Within r2SCAN meta-GGA, Ta₃RuRb₂O₁₂ (space group No. 166) is found to have a shortest Ru–O distance of 1.87 Å, a shortest Ta–O distance of 1.96 Å and a shortest Rb–O distance of 3.15 Å.
Pt₆Pd₂LaCaB₂ (space group No. 191) was studied in r2SCAN meta-GGA, where its shortest Pt–B distance equals 2.18 Å, its shortest Pd–Pt distance equals 2.78 Å, its shortest Ca–Pt distance equals 3.12 Å and its shortest La–Pd distance equals 3.15 Å.
Au₁₀Pd₂Ca (space group No. 69) was studied in r2SCAN meta-GGA, where its shortest Pd–Au distance equals 2.71 Å, its first-neighbor distance r(Au–Au) equals 2.75 Å and its shortest Ca–Au distance equals 3.15 Å.
Within r2SCAN+rVV10, ordered Mg₀.₅Zn₀.₅Te (space group No. 122) is found to have a shortest Zn–Te distance of 2.65 Å and a shortest Mg–Te distance of 2.78 Å.
Within r2SCAN+rVV10, C₂₇H₂₀Br₂O₃ (space group No. 1) is found to have a shortest C–H distance of 1.08 Å, a shortest C–O distance of 1.21 Å, a first-neighbor distance r(C–C) of 1.38 Å and a shortest C–Br distance of 1.90 Å.
Within r2SCAN meta-GGA, Ba6RhPtAu2 (space group R3) is found to have a shortest Ba–Rh distance of 3.07 Å, a shortest Ba–Pt distance of 3.15 Å and a shortest Ba–Au distance of 3.28 Å.
Within r2SCAN+U+rVV10, Rb2CuHgBr6 (space group P21/c) is found to have a shortest Cu–Br distance of 2.44 Å, a shortest Hg–Br distance of 2.51 Å and a shortest Rb–Br distance of 3.44 Å.
Within r2SCAN+rVV10, NiCr2Te6 (space group P-31m) is found to have a shortest Ni–Te distance of 2.60 Å and a shortest Cr–Te distance of 2.69 Å.
Within r2SCAN meta-GGA, TiAg₂RbF₈ (space group No. 2) is found to have a shortest Ti–F distance of 1.87 Å, a shortest Ag–F distance of 2.15 Å and a shortest Rb–F distance of 2.82 Å.
Within r2SCAN meta-GGA, Bi₂EuO₆ (space group No. 162) is found to have a shortest Bi–O distance of 2.15 Å and a shortest Eu–O distance of 2.44 Å.
Within r2SCAN meta-GGA, PtNa₂O₃ (space group No. 70) is found to have a shortest Pt–O distance of 2.05 Å and a shortest Na–O distance of 2.25 Å.
Within r2SCAN meta-GGA, BaW2P2 (space group I4/mmm) is found to have a shortest W–P distance of 2.50 Å and a shortest Ba–P distance of 3.34 Å.
Ni3AlSi2 (space group P-3m1) was studied in r2SCAN meta-GGA, where its shortest Ni–Si distance equals 2.36 Å and its shortest Ni–Al distance equals 2.44 Å.
IrAc₄Br₅ (space group No. 71) was studied in r2SCAN+rVV10, where its shortest Ac–Ir distance equals 2.89 Å and its shortest Ac–Br distance equals 3.19 Å.
YZrGa6 (space group P4/mmm) was studied in r2SCAN meta-GGA, where its first-neighbor distance r(Ga–Ga) equals 2.91 Å, its shortest Zr–Ga distance equals 2.91 Å and its shortest Y–Ga distance equals 2.94 Å.
Al₄Rh₃Ni (space group No. 123) was studied in r2SCAN meta-GGA, where its shortest Ni–Al distance equals 2.50 Å and its shortest Rh–Al distance equals 2.57 Å.
Zn₃AuNi₂ (space group No. 123) was studied in r2SCAN meta-GGA, where its shortest Ni–Zn distance equals 2.48 Å and its first-neighbor distance r(Au–Au) equals 2.75 Å.
Sr2PtGa3 (space group Pmm2) was studied in r2SCAN meta-GGA, where its shortest Pt–Ga distance equals 2.50 Å, its first-neighbor distance r(Ga–Ga) equals 2.51 Å, its shortest Sr–Pt distance equals 3.33 Å and its shortest Sr–Ga distance equals 3.34 Å.
Within r2SCAN+rVV10, UCr₂Tl₃Se₆ (space group No. 12) is found to have a shortest Cr–Se distance of 2.59 Å, a shortest U–Se distance of 2.82 Å and a shortest Tl–Se distance of 3.20 Å.
BiAgSe₃ (space group No. 63) was studied in r2SCAN+rVV10, where its first-neighbor distance r(Se–Se) equals 2.41 Å, its shortest Ag–Se distance equals 2.62 Å and its shortest Bi–Se distance equals 2.84 Å.
AuCs₂Br (space group No. 123) was studied in r2SCAN+rVV10, where its shortest Cs–Br distance equals 3.66 Å and its shortest Cs–Au distance equals 3.67 Å.
Within r2SCAN meta-GGA, Cr₃Nb₂B₄ (space group No. 14) is found to have a first-neighbor distance r(B–B) of 1.86 Å, a shortest Cr–B distance of 2.15 Å and a shortest Nb–B distance of 2.36 Å.
copper selenite (CuSeO₃) (space group No. 61) was studied in r2SCAN+U, where its shortest Se–O distance equals 1.69 Å and its shortest Cu–O distance equals 1.97 Å.
Within r2SCAN+rVV10, Cs2NpI5Br (space group I4mm) is found to have a shortest Np–Br distance of 2.74 Å, a shortest Np–I distance of 2.98 Å and a shortest Cs–I distance of 4.11 Å.